Calculated properties

Crystal & Symmetry & Case & Functional & dNN(C–B) [angstrom] & Spring constant for stretching between carbon and the closest boron atom [eV/Å²] & Separation between the carbon atom and each of its 2 nearest phosphorus atoms [angstrom] & C–P stretching force constant for the 2 nearest P neighbors [eV/Å²] \\
\hline
zinc-blende boron monophosphide & F-43m & interstitial carbon, neutral & DFT-r2SCAN & 1.44 & 32.5 & 1.71 & 21.5 \\